Calculations on a top Ga atom (originally bonded to 6 F) carrying 1 NMe2 (the surface has 1 F fewer) on sixfold-coordinated site on GaF3(01-12) (2.01 nm² cell) with r²SCAN+rVV10 (remark: a state may be metastable) yield a Bader charge of the Ga atom of 2.08 e, a Σq_Bader over the ligands of -0.34 e, an outward relaxation of the Ga atom of -0.03 Å, a shortest Ga–surface bond length of 1.91 Å and a remaining surface coordination of the Ga atom, ligands excluded of 5.